- a single Pt adatom on Pd(100): GGA-PBEsol distance to the nearest Pd atom (at the easiest hop's saddle) 2.44 Å, height above the clean surface's outermost atom (at the easiest hop's saddle) 1.81 Å, Bader charge (at the easiest hop's saddle) -0.17 e, magnitude of its Hirshfeld spin moment (at the easiest hop's saddle) 0.00 μB
- single Pd adatom on a monolayer of Pd adopting the in-plane lattice of Cu(100): r²SCAN+rVV10 (remark: the adatom is partly embedded, or the surface buckles under it; the added element's arrangement is assumed) distance to the nearest Pd atom (at its lowest site) 2.64 Å, height above the clean surface's outermost atom (at its lowest site) 1.78 Å, Bader charge (at its lowest site) 0.00 e, magnitude of its Hirshfeld spin moment (at its lowest site) 0.00 μB